Sn2VS2Se4 (Cm) was studied in rVV10, where its D(E) averaged from about 0.2 eV below to about 0.2 eV above E_F equals 0.505 states/eV per atom, its spin polarization P close to the Fermi level equals 52.45 % and its maximum local spin moment equals 0.928 μ_B.